Relaxed structures from a DFT study of S on Zn's site in ZnS (F-43m)

They can include metastable forms and reference structures, such as a clean host or a free molecule. Learned potentials proposed many of the starting structures, and made any amorphous part.

A periodic cell (S129Zn127, charge -1, net moment 1 μB), relaxed in HSE06:
256
Lattice="-10.8506 10.8506 10.8506 10.8506 -10.8506 10.8506 10.8506 10.8506 -10.8506" pbc="T T T"
S 9.389 9.443 -9.378
Zn 10.813 8.173 -8.128
Zn 8.127 10.86 -8.109
S 9.495 6.76 -6.759
S 6.751 9.493 -6.749
Zn 5.423 5.424 -5.423
Zn 10.849 5.419 -5.415
Zn 8.135 8.137 -5.433
Zn 5.413 10.849 -5.41
S 4.067 4.07 -4.068
S 9.496 4.06 -4.059
S 14.918 4.071 -4.071
S 6.78 6.779 -4.065
S 12.209 6.78 -4.067
S 4.057 9.494 -4.056
S 9.495 9.494 -4.073
S 6.781 12.207 -4.066
S 4.077 14.904 -4.078
Zn 5.42 2.718 -2.703
Zn 10.854 2.707 -2.708
Zn 2.704 5.419 -2.702
Zn 8.138 5.426 -2.713
Zn 13.565 5.426 -2.714
Zn 5.425 8.137 -2.712
Zn 10.85 8.14 -2.721
Zn 8.142 10.848 -2.72
Zn 2.705 10.85 -2.705
Zn 5.43 13.556 -2.712
S 1.363 4.072 -1.352
S 6.785 4.073 -1.357
S 12.21 4.066 -1.356
S 4.07 6.785 -1.358
S 9.497 6.783 -1.358
S 1.353 9.492 -1.354
S 6.784 9.497 -1.358
S 4.068 12.207 -1.353
S 1.358 14.917 -1.359
S 4.118 17.578 -1.377
S 4.066 1.377 -1.341
Zn 5.409 -0.001 -0.001
Zn 16.304 0.001 0.001
Zn 8.129 2.708 -0.001
Zn 13.574 2.708 -0.006
Zn -0.004 5.406 0.005
Zn 5.426 5.431 0.001
Zn 10.85 5.423 -0.003
Zn 2.71 8.13 0.002
Zn 8.142 8.142 -0.003
Zn 5.427 10.849 0.001
Zn 0.001 10.85 -0.001
Zn 2.714 13.565 0.001
Zn 0.005 16.284 -0.005
Zn 2.659 2.698 0.08
S 12.213 1.344 1.344
S 9.492 4.063 1.349
S 4.065 -1.341 1.377
S 1.358 1.401 1.4
S 6.774 1.356 1.355
S 17.624 1.37 1.369
S -1.358 4.082 1.378
S 4.089 4.091 1.358
S 14.917 4.071 1.353
S 1.358 6.778 1.358
S 6.787 6.79 1.351
S 12.204 6.783 1.355
S -1.35 9.491 1.352
S 4.066 9.494 1.353
S 9.496 9.497 1.358
S 1.354 12.209 1.355
S 6.783 12.207 1.358
S -1.353 14.925 1.357
S 4.068 14.92 1.36
S 1.35 17.645 1.36
Zn 5.42 -2.703 2.718
Zn 10.854 -2.708 2.706
Zn 8.129 -0.001 2.708
Zn 13.574 -0.006 2.707
Zn 2.659 0.08 2.698
Zn 0.049 2.705 2.705
Zn 5.41 2.716 2.716
Zn 10.846 2.69 2.689
Zn 16.276 2.713 2.712
Zn -2.707 5.426 2.714
Zn 2.716 5.417 2.719
Zn 8.13 5.42 2.703
Zn 13.563 5.42 2.703
Zn 0.005 8.131 2.711
Zn 5.423 8.137 2.709
Zn 10.848 8.136 2.713
Zn 2.708 10.849 2.708
Zn -2.699 10.854 2.701
Zn 8.141 10.853 2.719
Zn -0.001 13.57 2.712
Zn 5.424 13.564 2.716
Zn -2.716 16.288 2.715
Zn 2.703 16.285 2.713
S 12.211 4.035 4.035
S 4.067 -4.067 4.069
S 9.496 -4.059 4.06
S 14.918 -4.07 4.07
S 1.363 -1.352 4.072
S 6.784 -1.356 4.073
S 12.21 -1.355 4.066
S 9.492 1.349 4.063
S -1.358 1.378 4.082
S 4.089 1.359 4.091
S 14.917 1.353 4.07
S -4.069 4.071 4.071
S 1.361 4.101 4.101
S 6.783 4.069 4.068
S -1.354 6.788 4.074
S 4.073 6.787 4.072
S 9.488 6.773 4.056
S -4.051 9.493 4.051
S 1.356 9.494 4.069
S 6.776 9.495 4.06
S -1.354 12.209 4.069
S 4.06 12.207 4.06
S -4.07 14.917 4.071
S 1.357 14.919 4.071
Zn 5.423 -5.423 5.424
Zn 10.849 -5.415 5.419
Zn 2.704 -2.702 5.418
Zn 8.138 -2.713 5.426
Zn 13.565 -2.714 5.426
Zn -0.004 0.005 5.406
Zn 5.426 0.001 5.431
Zn 10.85 -0.003 5.422
Zn -2.707 2.714 5.425
Zn 2.716 2.719 5.417
Zn 8.13 2.704 5.42
Zn 13.563 2.703 5.419
Zn -5.421 5.42 5.42
Zn 0.004 5.437 5.437
Zn 5.427 5.426 5.426
Zn 10.837 5.371 5.37
Zn -2.705 8.14 5.423
Zn 2.716 8.139 5.428
Zn 8.132 8.139 5.414
Zn 13.564 8.12 5.405
Zn -5.395 10.857 5.393
Zn 0.003 10.852 5.426
Zn 5.418 10.853 5.419
Zn -2.712 13.566 5.427
Zn 2.715 13.565 5.425
S 12.217 6.697 6.696
S 9.495 -6.758 6.759
S 6.78 -4.065 6.779
S 12.209 -4.067 6.78
S 4.07 -1.358 6.784
S 9.497 -1.357 6.783
S 1.358 1.358 6.778
S 6.787 1.351 6.789
S 12.204 1.355 6.782
S -1.354 4.074 6.788
S 4.073 4.072 6.787
S 9.488 4.057 6.773
S -4.057 6.774 6.774
S 1.358 6.794 6.794
S 6.784 6.78 6.779
S -1.357 9.499 6.785
S 4.072 9.492 6.781
S 9.483 9.492 6.762
S -4.071 12.211 6.782
S 1.36 12.205 6.783
S 6.763 12.204 6.758
Zn 10.784 8.019 8.018
Zn 8.135 -5.432 8.136
Zn 5.425 -2.712 8.137
Zn 10.85 -2.721 8.14
Zn 2.71 0.002 8.13
Zn 8.142 -0.002 8.142
Zn 0.005 2.711 8.131
Zn 5.423 2.709 8.136
Zn 10.848 2.714 8.136
Zn -2.705 5.423 8.14
Zn 2.716 5.428 8.138
Zn 8.132 5.414 8.139
Zn 13.564 5.405 8.12
Zn -5.406 8.129 8.129
Zn 0.001 8.144 8.144
Zn 5.44 8.146 8.146
Zn -8.024 10.913 8.053
Zn -2.718 10.852 8.138
Zn 2.725 10.852 8.139
Zn 5.439 13.564 8.134
Zn 10.813 -8.128 8.172
Zn 8.157 10.885 8.164
S 12.504 9.182 9.182
S 9.389 -9.378 9.443
S 6.751 -6.749 9.493
S 4.057 -4.056 9.494
S 9.495 -4.072 9.493
S 1.353 -1.353 9.491
S 6.784 -1.357 9.496
S -1.35 1.352 9.491
S 4.066 1.353 9.494
S 9.496 1.358 9.497
S -4.051 4.051 9.493
S 1.356 4.07 9.494
S 6.776 4.06 9.495
S -1.357 6.785 9.498
S 4.072 6.781 9.492
S 9.483 6.762 9.491
S -4.073 9.495 9.494
S 1.363 9.495 9.495
S 6.791 9.492 9.491
S -1.359 12.203 9.495
S 4.079 12.205 9.492
S 10.911 10.117 10.118
Zn 5.413 -5.41 10.848
Zn 8.142 -2.72 10.848
Zn 0.001 -0.001 10.85
Zn 5.427 0.001 10.849
Zn 2.708 2.708 10.849
Zn 0.001 10.845 10.845
Zn 8.127 -8.109 10.859
Zn 2.706 -2.705 10.85
Zn -2.699 2.701 10.854
Zn 8.141 2.72 10.853
Zn -5.395 5.394 10.856
Zn 0.003 5.426 10.851
Zn 5.418 5.419 10.853
Zn -8.024 8.053 10.912
Zn -2.718 8.138 10.852
Zn 2.725 8.14 10.851
Zn 8.157 8.164 10.885
S 6.781 -4.065 12.207
S 4.068 -1.353 12.207
S 1.354 1.355 12.209
S 6.783 1.359 12.206
S -1.354 4.07 12.209
S 4.06 4.061 12.206
S -4.071 6.782 12.21
S 1.36 6.784 12.205
S 6.763 6.758 12.204
S -1.359 9.496 12.203
S 4.079 9.493 12.205
Zn 5.43 -2.712 13.555
Zn 2.714 0.002 13.565
Zn -0.001 2.712 13.569
Zn 5.424 2.716 13.564
Zn -2.712 5.427 13.566
Zn 2.715 5.426 13.565
Zn 5.439 8.135 13.564
S 4.077 -4.078 14.904
S 1.358 -1.358 14.917
S -1.353 1.358 14.925
S 4.068 1.36 14.92
S -4.07 4.072 14.917
S 1.357 4.071 14.919
Zn 0.005 -0.004 16.284
Zn -2.716 2.715 16.288
Zn 2.703 2.714 16.285
S 4.118 -1.377 17.577
S 1.35 1.361 17.645

A periodic cell (S129Zn127, charge +1, net moment 1 μB), relaxed in DD-r2SCAN (18.4% exact exchange):
256
Lattice="-10.7866 10.7866 10.7866 10.7866 -10.7866 10.7866 10.7866 10.7866 -10.7866" pbc="T T T"
Zn 8.05 10.906 -8.05
S 6.792 9.431 -6.793
Zn 5.392 5.392 -5.393
Zn 8.105 8.089 -5.384
Zn 5.416 10.784 -5.416
S 6.747 6.744 -4.055
S 12.13 6.742 -4.051
S 4.068 9.441 -4.069
S 6.755 12.13 -4.062
S 4.041 4.048 -4.041
S 14.822 4.052 -4.049
S 9.444 9.44 -4.049
S 4.049 14.823 -4.049
Zn 5.39 2.708 -2.689
Zn 10.786 2.694 -2.69
Zn 16.176 2.714 -2.701
Zn 2.7 5.416 -2.7
Zn 8.091 5.395 -2.696
Zn 13.479 5.397 -2.696
Zn 5.403 8.098 -2.703
Zn 10.788 8.088 -2.693
Zn 2.709 10.777 -2.709
Zn 8.096 10.791 -2.696
Zn 5.4 13.471 -2.705
Zn 2.696 16.148 -2.696
S 1.353 4.073 -1.353
S 9.439 6.741 -1.351
S 4.055 6.756 -1.355
S 1.355 9.44 -1.355
S 6.752 9.441 -1.354
S 12.127 9.443 -1.35
S 4.055 12.123 -1.358
S 1.354 14.803 -1.355
S 6.746 14.822 -1.356
S 4.032 1.361 -1.314
S 9.433 1.352 -1.344
S 14.837 1.354 -1.35
S 12.134 4.047 -1.349
S 6.74 4.051 -1.347
S 4.046 17.509 -1.349
Zn 5.401 -0.003 0.01
Zn 10.786 0.006 0
Zn 8.087 2.702 0.003
Zn 13.485 2.702 -0.002
Zn 2.71 2.769 0.022
Zn 0 5.414 0
Zn 5.413 5.425 -0.003
Zn 10.786 5.393 0
Zn 2.7 8.094 -0.002
Zn 8.101 8.099 -0.002
Zn 13.471 8.099 0.002
Zn -0.001 10.774 0
Zn 5.401 10.781 -0.001
Zn 2.706 13.455 -0.001
Zn -0.001 16.111 0
Zn 5.411 16.156 0.005
S 0 21.133 -0.002
Zn 2.799 18.753 0.134
S 12.138 1.352 1.344
S 17.54 1.36 1.315
S 9.438 4.047 1.349
S 14.833 4.051 1.347
S 4.048 9.44 1.346
S 1.346 12.125 1.346
S 6.75 12.129 1.346
S 4.058 14.805 1.341
S 4.043 -1.339 1.371
S 6.735 1.354 1.35
S -1.353 4.073 1.354
S 4.079 4.094 1.359
S 12.133 6.741 1.351
S 1.35 6.754 1.351
S 6.759 6.758 1.351
S -1.356 9.44 1.356
S 9.445 9.443 1.351
S -1.355 14.803 1.355
S 1.369 17.435 1.37
S 1.471 1.499 1.472
Zn 5.406 -2.702 2.713
Zn 8.088 0.001 2.691
Zn 13.482 0.004 2.69
Zn 2.728 0.055 2.729
Zn 5.396 2.714 2.701
Zn 10.785 2.694 2.69
Zn 16.181 2.708 2.69
Zn 0.021 2.769 2.711
Zn -2.701 5.416 2.701
Zn 2.703 5.416 2.704
Zn 8.093 5.397 2.696
Zn 13.482 5.395 2.696
Zn -0.003 8.094 2.7
Zn 5.396 8.094 2.693
Zn 10.784 8.088 2.694
Zn -2.71 10.777 2.709
Zn 2.693 10.778 2.694
Zn 8.096 10.787 2.698
Zn -0.002 13.455 2.707
Zn 5.406 13.467 2.7
Zn -2.697 16.148 2.696
Zn 2.736 16.107 2.736
Zn 0.133 18.753 2.799
S 9.435 -4.029 4.028
S 1.37 -1.339 4.044
S 6.743 -1.344 4.045
S 12.14 -1.346 4.035
S 9.44 1.342 4.036
S 14.848 1.344 4.031
S -1.315 1.361 4.033
S -4.042 4.048 4.041
S 12.142 4.035 4.04
S 6.75 4.052 4.049
S 1.345 9.44 4.049
S 6.741 9.443 4.043
S 12.128 9.44 4.049
S 4.034 12.134 4.035
S -4.05 14.823 4.05
S -1.35 17.509 4.046
S 4.044 17.521 4.045
S 4.082 1.368 4.083
S 1.358 4.094 4.08
S 9.442 6.742 4.05
S 14.825 6.744 4.055
S -1.356 6.756 4.055
S 4.052 6.757 4.052
S -4.069 9.441 4.069
S -1.359 12.123 4.056
S 1.34 14.805 4.059
Zn 5.398 -5.395 5.399
Zn 10.789 -5.363 5.375
Zn 2.712 -2.702 5.407
Zn 8.093 -2.692 5.391
Zn 13.489 -2.689 5.383
Zn 0.009 -0.003 5.402
Zn 5.411 -0.001 5.411
Zn 10.787 -0.006 5.385
Zn -2.69 2.708 5.391
Zn 2.7 2.714 5.397
Zn 8.086 2.68 5.38
Zn 13.491 2.684 5.386
Zn -5.393 5.392 5.393
Zn -0.003 5.425 5.414
Zn 5.387 5.392 5.388
Zn 10.781 5.368 5.374
Zn -2.704 8.098 5.404
Zn 2.693 8.094 5.397
Zn 8.072 8.084 5.379
Zn 13.468 8.089 5.384
Zn -5.417 10.784 5.417
Zn -0.002 10.781 5.402
Zn 5.375 10.786 5.376
Zn 10.776 10.784 5.384
Zn -2.706 13.471 5.401
Zn 2.699 13.467 5.407
Zn 0.004 16.156 5.412
S 9.428 -6.695 6.71
S 6.734 -4.03 6.735
S 12.141 -4.03 6.732
S 4.044 -1.344 6.744
S 9.44 -1.347 6.738
S 12.144 1.337 6.731
S 1.349 1.354 6.736
S 9.445 4.018 6.728
S -1.348 4.051 6.741
S -4.056 6.744 6.748
S 6.741 6.735 6.742
S 12.136 6.722 6.739
S 4.042 9.443 6.742
S 9.415 9.447 6.742
S 6.704 12.155 6.705
S -1.357 14.822 6.746
S 6.752 1.347 6.753
S 4.048 4.052 6.751
S 1.35 6.758 6.76
S -6.793 9.431 6.793
S -1.355 9.441 6.752
S -4.063 12.13 6.756
S 1.345 12.129 6.751
Zn 10.651 7.964 7.986
Zn 10.767 -8.019 8.078
Zn 8.083 -5.371 8.084
Zn 5.39 -2.692 8.093
Zn 10.789 -2.692 8.087
Zn 2.69 0.001 8.089
Zn 8.093 -0.009 8.094
Zn 0.002 2.702 8.088
Zn 5.379 2.68 8.087
Zn 10.787 2.668 8.081
Zn 8.049 5.32 8.05
Zn -2.697 5.395 8.091
Zn 2.695 5.397 8.094
Zn -5.385 8.089 8.105
Zn -0.003 8.099 8.102
Zn 5.379 8.084 8.073
Zn -2.697 10.791 8.097
Zn 2.697 10.787 8.096
Zn 8.056 10.837 8.057
Zn -8.052 10.905 8.052
S 9.316 -9.293 9.317
S 6.709 -6.695 9.429
S 4.028 -4.029 9.436
S 9.436 -4.033 9.436
S 6.737 -1.347 9.441
S 4.035 1.342 9.441
S 9.44 1.339 9.441
S -1.344 1.352 9.434
S 1.348 4.047 9.439
S 6.727 4.018 9.446
S 9.416 6.648 9.417
S -1.351 6.741 9.44
S 4.05 6.742 9.443
S -4.05 9.44 9.445
S 1.35 9.443 9.446
S 6.741 9.447 9.416
S 12.039 9.236 9.53
Zn 7.986 7.965 10.652
Zn 8.077 -8.019 10.768
Zn 5.374 -5.363 10.79
Zn 8.086 -2.692 10.789
Zn 0 0.005 10.787
Zn 5.384 -0.006 10.788
Zn -2.691 2.694 10.787
Zn 2.69 2.694 10.786
Zn 8.08 2.668 10.788
Zn -0.001 5.393 10.787
Zn 5.374 5.369 10.782
Zn -2.694 8.088 10.789
Zn 2.693 8.088 10.785
Zn 5.383 10.784 10.777
S 9.531 9.238 12.038
S 6.731 -4.03 12.142
S 4.034 -1.346 12.141
S 6.73 1.337 12.145
S 1.343 1.352 12.139
S -1.35 4.047 12.135
S 4.039 4.035 12.143
S -4.051 6.742 12.131
S 1.35 6.741 12.134
S 6.739 6.722 12.136
S -1.351 9.443 12.128
S 4.048 9.44 12.129
Zn 5.383 -2.689 13.49
Zn 2.689 0.004 13.483
Zn -0.003 2.702 13.485
Zn 5.385 2.684 13.492
Zn -2.697 5.397 13.48
Zn 2.696 5.395 13.483
Zn 0.001 8.099 13.472
Zn 5.384 8.089 13.468
S 4.031 1.344 14.849
S -1.351 1.354 14.838
S -4.049 4.052 14.823
S 1.347 4.051 14.833
S 4.054 6.744 14.826
Zn -2.701 2.713 16.177
Zn 2.689 2.708 16.182
S 1.314 1.36 17.541

A periodic cell (S129Zn127), relaxed in DD-r2SCAN (18.4% exact exchange):
256
Lattice="-10.7866 10.7866 10.7866 10.7866 -10.7866 10.7866 10.7866 10.7866 -10.7866" pbc="T T T"
S 9.474 9.466 -9.224
Zn 10.854 8.005 -7.968
S 9.431 6.708 -6.688
S 6.744 9.443 -6.725
Zn 5.389 5.391 -5.39
Zn 10.794 5.363 -5.354
Zn 8.087 8.088 -5.367
Zn 5.38 10.788 -5.376
S 14.823 4.049 -4.05
S 9.429 4.03 -4.023
S 6.733 6.737 -4.033
S 12.131 6.729 -4.017
S 4.04 9.433 -4.036
S 9.431 9.434 -4.021
S 6.729 12.13 -4.023
Zn 8.076 5.384 -2.683
Zn 13.488 5.381 -2.68
Zn 5.38 8.079 -2.682
Zn 10.783 8.082 -2.675
Zn 8.081 10.785 -2.674
Zn 5.381 13.487 -2.684
S 6.721 4.03 -1.343
S 12.132 4.035 -1.341
S 4.028 6.722 -1.344
S 9.427 6.732 -1.338
S 6.729 9.43 -1.338
S 4.034 12.136 -1.342
Zn 2.649 2.667 -0.057
Zn 16.188 0.009 -0.001
Zn 8.082 2.687 -0.002
Zn 13.489 2.688 -0.002
Zn 5.355 5.358 0.006
Zn 10.784 5.385 0.005
Zn 2.686 8.083 -0.002
Zn 8.073 8.077 0.009
Zn 0.004 10.787 -0.004
Zn 5.383 10.787 0.005
Zn 2.689 13.492 0
Zn 0.008 16.193 0.003
S 0.393 -0.393 0.596
S 9.433 -1.343 1.346
S 14.84 -1.341 1.347
S 6.731 1.342 1.348
S 12.138 1.338 1.342
S 17.523 1.384 1.334
S 3.987 3.984 1.349
S 9.43 4.034 1.345
S 14.827 4.047 1.344
S 1.34 6.732 1.347
S 6.713 6.716 1.341
S 12.129 6.74 1.347
S -1.338 9.435 1.342
S 4.032 9.432 1.345
S 9.428 9.432 1.346
S 1.342 12.14 1.346
S 6.735 12.134 1.347
S -1.342 14.842 1.348
S 4.042 14.832 1.348
S 1.357 17.539 1.351
S 1.32 1.312 1.563
Zn 10.788 -2.686 2.69
Zn 16.185 -2.683 2.695
Zn 8.085 -0.001 2.699
Zn 13.486 0 2.698
Zn 5.393 2.687 2.7
Zn 10.782 2.681 2.683
Zn 16.172 2.71 2.696
Zn 2.683 5.387 2.695
Zn 8.081 5.386 2.688
Zn 13.479 5.391 2.691
Zn 0 8.087 2.698
Zn 5.38 8.081 2.688
Zn 10.782 8.089 2.696
Zn -2.681 10.791 2.683
Zn 2.685 10.785 2.69
Zn 8.085 10.786 2.696
Zn 0 13.488 2.699
Zn 5.387 13.483 2.695
Zn -2.687 16.18 2.7
Zn 2.7 16.18 2.698
Zn 2.781 -0.068 2.818
Zn 18.793 0.122 2.776
Zn -0.123 2.78 2.776
S 9.438 -4.03 4.032
S 14.844 -4.037 4.041
S 6.738 -1.347 4.049
S 12.138 -1.346 4.046
S 9.433 1.347 4.046
S 14.836 1.346 4.045
S 6.734 4.042 4.043
S 12.136 4.022 4.022
S -1.346 6.736 4.045
S 4.036 6.729 4.041
S 9.427 6.733 4.029
S -4.023 9.437 4.022
S 1.346 9.435 4.046
S 6.727 9.43 4.027
S -1.348 12.14 4.046
S 4.03 12.134 4.032
S -4.043 14.839 4.043
S 1.347 14.834 4.049
S 4.042 -4.043 4.052
S 1.365 -1.366 4.123
S -1.368 1.367 4.119
S 4.078 1.355 4.098
S -4.048 4.047 4.053
S 1.343 4.042 4.061
Zn 5.394 -5.395 5.394
Zn 2.722 -2.723 5.45
Zn 8.091 -2.697 5.392
Zn 13.484 -2.699 5.393
Zn 0.002 -0.003 5.441
Zn 5.423 -0.008 5.432
Zn 10.786 0.001 5.394
Zn -2.727 2.727 5.448
Zn 2.698 2.699 5.42
Zn 8.089 2.7 5.395
Zn 13.483 2.694 5.389
Zn -0.003 5.406 5.411
Zn 5.395 5.397 5.397
Zn 10.781 5.368 5.355
Zn -2.695 8.09 5.389
Zn 2.698 8.089 5.393
Zn 8.086 8.096 5.377
Zn -0.001 10.787 5.394
Zn 5.381 10.785 5.372
Zn -2.7 13.484 5.395
Zn 2.696 13.482 5.392
S 6.737 -4.037 6.737
S 12.137 -4.049 6.738
S 9.44 -1.349 6.742
S 12.133 1.351 6.741
S 14.833 4.038 6.736
S 9.436 4.051 6.739
S -4.038 6.74 6.736
S 6.744 6.748 6.739
S 12.141 6.696 6.679
S -1.351 9.44 6.741
S 4.049 9.436 6.738
S 9.42 9.444 6.714
S -4.052 12.137 6.739
S 1.348 12.133 6.742
S 6.712 12.142 6.698
S 4.057 -1.345 6.77
S 1.352 1.355 6.766
S 6.756 1.357 6.764
S -1.344 4.057 6.764
S 4.048 4.053 6.754
S 1.353 6.746 6.751
Zn 10.795 8.076 7.999
Zn 8.086 -5.4 8.073
Zn 13.465 -5.414 8.092
Zn 5.405 -2.702 8.107
Zn 10.785 -2.705 8.086
Zn 2.704 0.003 8.112
Zn 8.103 -0.001 8.1
Zn 13.476 0.002 8.092
Zn 0.001 2.705 8.112
Zn 5.402 2.71 8.104
Zn 10.788 2.706 8.087
Zn -2.701 5.405 8.102
Zn 2.707 5.406 8.104
Zn 8.101 5.413 8.091
Zn 13.485 5.4 8.076
Zn -5.4 8.087 8.076
Zn -0.002 8.096 8.092
Zn 5.413 8.108 8.092
Zn -2.707 10.784 8.087
Zn 2.704 10.787 8.086
Zn 8.116 10.864 8.07
Zn -5.414 13.472 8.091
Zn 0.001 13.47 8.1
Zn 5.399 13.486 8.073
S 12.099 -6.764 9.427
S 6.71 -6.711 9.421
S 9.437 -4.053 9.432
S 4.036 -4.037 9.444
S 12.131 -1.353 9.435
S 1.345 -1.346 9.447
S 6.751 -1.346 9.446
S -1.346 1.346 9.447
S 4.054 1.359 9.448
S 9.447 1.355 9.44
S -4.033 4.032 9.439
S 1.356 4.057 9.448
S 6.756 4.065 9.444
S 12.134 4.057 9.435
S -6.7 6.7 9.425
S -1.35 6.752 9.444
S 4.064 6.758 9.443
S 9.464 6.77 9.432
S -4.058 9.439 9.435
S 1.352 9.441 9.435
S 6.764 9.474 9.427
S -6.771 12.108 9.432
S -1.356 12.126 9.44
S 4.052 12.136 9.432
Zn 8.098 -8.099 10.689
Zn -8.071 8.07 10.735
Zn 8.119 8.137 10.73
Zn 5.385 -5.385 10.785
Zn 10.777 -5.403 10.785
Zn 2.693 -2.694 10.794
Zn 8.098 -2.703 10.785
Zn 0 0 10.798
Zn 5.401 0.002 10.791
Zn -2.693 2.692 10.796
Zn 2.709 2.713 10.796
Zn 8.099 2.704 10.785
Zn -5.375 5.375 10.788
Zn -0.001 5.403 10.792
Zn 5.428 5.43 10.793
Zn -2.706 8.097 10.786
Zn 2.703 8.1 10.784
Zn -5.407 10.778 10.789
Zn -0.001 10.782 10.783
S 9.402 -6.737 12.121
S 6.739 -4.041 12.131
S 4.046 -1.343 12.133
S 1.354 1.357 12.133
S 6.752 1.356 12.131
S -1.348 4.051 12.134
S 4.07 4.073 12.128
S -4.046 6.744 12.135
S 1.354 6.754 12.131
S 6.802 6.799 12.135
S -6.753 9.429 12.137
Zn 8.076 -5.386 13.483
Zn 5.395 -2.693 13.478
Zn 2.697 0.004 13.483
Zn 0 2.701 13.482
Zn 5.4 2.705 13.475
Zn -2.697 5.399 13.482
Zn 2.705 5.406 13.475
Zn -5.394 8.086 13.484
S 4.051 -4.051 14.815
S 1.348 -1.348 14.821
S -1.353 1.352 14.82
S 4.052 1.359 14.816
S -4.053 4.053 14.818
S 1.356 4.059 14.813
Zn 5.418 0.005 16.142
Zn 5.388 -5.388 16.181
Zn 2.701 -2.702 16.162
Zn -0.003 0.002 16.173
Zn -2.704 2.704 16.168
Zn 2.69 2.7 16.164
Zn 0.001 5.405 16.158
S 4.09 -1.355 17.466
S 1.342 1.366 17.5
S 4.038 4.042 17.525
S -1.356 4.074 17.485
Zn 2.71 -0.009 18.786
Zn -0.078 2.67 18.857
S 1.505 -1.506 20.005
S -1.389 1.388 20.171
